First-principles data

orthorhombic Mo3 Rh5 [Amm2], W-on-Mo substitution (site 3 of 3), 1/12 substitution by DFT-r2SCAN -> substitution energy E_sub 0.05 eV
monoclinic scandium orthoaluminate [P2_1/m], (010)-oriented surface, 6.5-Å-thick slab by rigid-ion Morse (force field) -> surface energy γ 1.91 J m⁻²
Mo2 V5, (100)-oriented slab, t_film ≈ 9 Å, surface ∥ parent {332}_cubic, outermost V → Cr by DFT-PBEsol -> mean distance to the closest neighbouring atom 2.455 Å, vertical distance between the top and bottom atoms 7.649 Å, first-neighbor distance from a substitutional site to the film's host atoms 2.290 Å
orthorhombic Ag14 Ga1 Ge1 [Amm2], neutral native Ga interstitial, relative to the pure elements, supercell of 32 atoms by MACE-MPA-0 (machine-learned potential) -> formation energy 1.41 eV
tetragonal Ag1 Hg2 In1 S4 [I-42m], neutral interstitial Kr atom, simulation box of 32 atoms by DFT-r2SCAN -> largest displacement magnitude among host-lattice atoms 1.822 Å
tetragonal Ru4 Sc1 Sn6 [I-42m], (001)-oriented surface, 9.8-Å-thick slab by DFT (LDA) (remark: doubtful: it includes the strain energy of another functional's geometry) -> surface energy γ 1.77 J m⁻²
tetragonal Rh1 Ru1 Si2 Sr1 [I-4m2], (100)-oriented surface, 6.2-Å-thick slab by PET-MAD-S 1.6 (machine-learned potential) -> surface energy γ 1.83 J m⁻²
monoclinic Al1 Ga1 In1 Te3 [C2/m] by DFT-PBEsol -> heat of formation -0.25 eV/atom
AlB2-type chromium diboride by r²SCAN+rVV10 -> net magnetization 0.63 μB per atom
trigonal ordered In0.75Ga0.25As [P3m1], (11-20)-oriented surface, 10.5-Å-thick slab by HISS+SOC -> electron affinity (EA) 3.87 eV
monoclinic ordered YSc4Al0.5Ga0.5N6 [Cm] by DFT-HSE06 -> heat of formation -1.75 eV/atom
tetragonal H4 N2 Sr1 [I4_1/amd], (110)-oriented surface, 9.6-Å-thick slab by DFT-r2SCAN -> calculated minimum direct energy gap 2.892 eV